Calculated properties

According to DFT (LDA), B20 nickel monosilicide (001) [P2$_{1}$3] (slab thickness = 11.2 Å) has a density of states within about 0.2 eV of the Fermi level of 0.325 states/eV per atom.
At the DFT (LDA) level, Co$_{3}$Pd$_{4}$ (100) [C2/m] (slab thickness = 5.2 Å) shows a density of states within about 0.2 eV of the Fermi level of 1.274 states/eV per atom, a spin polarisation near the Fermi level of -77.85 % and a largest spin moment on one atom of 1.936 μB.
According to DFT-PBE, a film with its surfaces parallel to the (100) planes of Mg$_{3}$ZnO$_{4}$ (roughly 8 Å in thickness, outermost Mg sites occupied by Cu) has a density of states within about 0.2 eV of the Fermi level of 0.374 states/eV per atom, a spin polarisation near the Fermi level of -11.45 % and a largest spin moment on one atom of 0.120 μB.
At the DFT-PBE level, the (101) surface of Ni2B [I4/mcm] (8.1 Å film) shows a density of states within about 0.2 eV of the Fermi level of 0.635 states/eV per atom.
According to DFT-PBEsol, the (010) surface of HfTiN [Pmn21] (10.3 Å film) has a density of states within about 0.2 eV of the Fermi level of 0.926 states/eV per atom.
According to revPBE, CoPdSi$_{2}$ (001) [P2$_{1}$] (slab thickness = 13.8 Å) has a density of states within about 0.2 eV of the Fermi level of 0.445 states/eV per atom.
At the r2SCAN+D3(BJ) level, CdI2-type cobalt dioxide shows a density of states within about 0.2 eV of the Fermi level of 0.666 states/eV per atom, a mean Fermi velocity of 1.829 10⁵ m/s, a spin polarisation near the Fermi level of -94.70 % and a largest spin moment on one atom of 0.698 μB.
According to DFT (LDA), a free-standing 2D crystal of AgSb$_{2}$AlSe$_{5}$ [P3m1] (2-layer stack) has a density of states within about 0.2 eV of the Fermi level of 0.218 states/eV per atom.
At the PBE+rVV10L level, C49 zirconium disilicide (001) (slab thickness = 11.0 Å) shows a density of states within about 0.2 eV of the Fermi level of 0.285 states/eV per atom.
At the DFT (LDA) level, PbSiGe$_{2}$ [R3m] shows a density of states within about 0.2 eV of the Fermi level of 0.164 states/eV per atom and a mean Fermi velocity of 6.239 10⁵ m/s.
According to DFT-PBEsol, oP10-chromium tetraboride (010) (slab thickness = 10.9 Å) has a density of states within about 0.2 eV of the Fermi level of 0.300 states/eV per atom.
At the RPBE level, MoCrSi2 [P21] shows a density of states within about 0.2 eV of the Fermi level of 0.884 states/eV per atom.
At the DFT-r2SCAN level, palladium diselenide (001) [Pa-3] (slab thickness = 12.5 Å) shows a density of states within about 0.2 eV of the Fermi level of 0.412 states/eV per atom.
At the DFT (LDA) level, NiPt (11-20) [R-3m] (slab thickness = 5.3 Å) shows a density of states within about 0.2 eV of the Fermi level of 1.927 states/eV per atom, a spin polarisation near the Fermi level of -56.81 % and a largest spin moment on one atom of 0.823 μB.
According to DFT (LDA), SnSi$_{2}$ (110) [I4$_{1}$/amd] (slab thickness = 5.2 Å) has a density of states within about 0.2 eV of the Fermi level of 0.569 states/eV per atom.
According to DFT-PBEsol, LiTiO$_{2}$ (100) [I4$_{1}$/amd] (slab thickness = 8.1 Å) has a density of states within about 0.2 eV of the Fermi level of 0.262 states/eV per atom.
According to DFT-PBEsol, the (010) surface of FeNiB2 [Pmc21] (7.8 Å film) has a density of states within about 0.2 eV of the Fermi level of 0.636 states/eV per atom, a spin polarisation near the Fermi level of -32.35 % and a largest spin moment on one atom of 1.141 μB.
At the r2SCAN+D3(BJ) level, a free-standing 2D crystal of MoPI [P6$_{3}$mc] (1 ML) (remark: doubtful) shows a density of states within about 0.2 eV of the Fermi level of 1.115 states/eV per atom.
According to DFT-PBEsol, a film with its surfaces parallel to the (111) planes of Fe$_{3}$Pt (roughly 9 Å in thickness, outermost Fe sites occupied by Cu) (remark: doubtful) has a density of states within about 0.2 eV of the Fermi level of 0.958 states/eV per atom and a spin polarisation near the Fermi level of -56.68 %.
According to DFT-PBEsol, the (110) surface of VNiP [F-43m] (3.8 Å film) has a density of states within about 0.2 eV of the Fermi level of 1.274 states/eV per atom and a spin polarisation near the Fermi level of 75.48 %.
According to DFT-PBEsol, CoNiGeSi (110) [Pmm2] (slab thickness = 4.4 Å) has a density of states within about 0.2 eV of the Fermi level of 0.986 states/eV per atom.
According to DFT-PBEsol, the (11-20) surface of TaWN2 [P3m1] (9.1 Å film) has a density of states within about 0.2 eV of the Fermi level of 0.422 states/eV per atom.
According to LDA (VWN), the (110) surface of L10 AuAg [P4/mmm] (10.3 Å film) has a density of states within about 0.2 eV of the Fermi level of 0.301 states/eV per atom.
According to DFT-PBEsol, the (001) surface of Li [Fm-3m] (17.2 Å film) has a density of states within about 0.2 eV of the Fermi level of 0.518 states/eV per atom.